First-principles data

Formula; Symmetry; Case; Method; Remark; Result
Sn2As2Se5; P-3m1; bromine atom occupying a selenium lattice site (Br(Se)) (next to 3 As), 1 in 20; r²SCAN+rVV10; doubtful: the cells may differ in a second way, such as a distortion that only some of them made, so their differences needn't come from the stated change; "c-axis lattice parameter 16.96 angstrom; change in average atomic volume 4.842 %"
Sn2TiO4; P42/mbc; silicon atom occupying an oxygen lattice site (Si(O)) (next to 1 Sn and 2 Ti), 1 in 16; HSE06; -; "c-axis lattice parameter 6.023 angstrom; average distance from the dopant site to its 3 nearest neighbors 2.652 angstrom; change in average atomic volume 5.342 %"
GaS (gallium monosulfide); R-3m; lithium atom occupying a sulfur lattice site (Li(S)), 1 in 14; r²SCAN+D3(BJ); doubtful; "c-axis lattice parameter 23.18 angstrom; average distance from the dopant site to its 3 nearest neighbors 2.619 angstrom"
alpha-germanium(II) telluride; -; tin atom occupying a germanium lattice site (Sn(Ge)), 1 in 27; r2SCAN; doubtful: the k-mesh, or the interpolation on it, may be too coarse; "c-axis lattice parameter 11.22 angstrom; average distance from the dopant site to its 6 nearest neighbors 3.154 angstrom"
BaAuSbTe3; P21/m; As substituting for Te (next to 1 Au and 2 Sb), 1 in 12; r2SCAN; doubtful: the cells may differ in a second way, such as a distortion that only some of them made, so their differences needn't come from the stated change; "c-axis lattice parameter 10.12 angstrom; change in average atomic volume 1.460 %"
BaPtN; P42/mmc; lead atom occupying a platinum lattice site (Pb(Pt)), 1 in 8; r2SCAN; -; "c-axis lattice parameter 8.310 angstrom; average distance from the dopant site to its 2 nearest neighbors 2.286 angstrom; change in average atomic volume 4.169 %"
NaFeS2O8; C2/m; ruthenium atom occupying an iron lattice site (Ru(Fe)), 1 in 4; r2SCAN; "not the ground state; doubtful"; c-axis lattice parameter 7.088 angstrom
GaPSe4; P-42c; tin atom occupying a gallium lattice site (Sn(Ga)), 1 in 4; r²SCAN+D3(BJ); -; "c-axis lattice parameter 8.677 angstrom; average distance from the dopant site to its 4 nearest neighbors 2.705 angstrom; change in average atomic volume 1.829 %"
SrMg4AgZn2; R-3m; gold atom occupying a silver lattice site (Au(Ag)), 1 in 4; r2SCAN; doubtful; c-axis lattice parameter 29.32 angstrom
LuPtSi; Fdd2; -; r2SCAN; -; "c-axis lattice parameter 14.29 angstrom; mass per unit volume 11.46 g/cm3; average nearest-neighbor distance ⟨d_NN⟩ 2.587 angstrom; average distance d_avg from Pt to the 3 nearest atoms 2.351 angstrom"
Ag6SiSO8; I41/amd; niobium atom occupying a silver lattice site (Nb(Ag)) (5-fold site), 1 in 12; r2SCAN; -; "c-axis lattice parameter 18.82 angstrom; average distance from the dopant site to its 2 nearest neighbors 1.925 angstrom; change in average atomic volume 1.675 %"
HfNiSi2; P21/m; -; PBEsol; -; "c-axis lattice parameter 8.448 angstrom; mass per unit volume 8.624 g/cm3; average nearest-neighbor distance ⟨d_NN⟩ 2.338 angstrom; average distance d_avg from Si to the 3 nearest atoms 2.259 angstrom"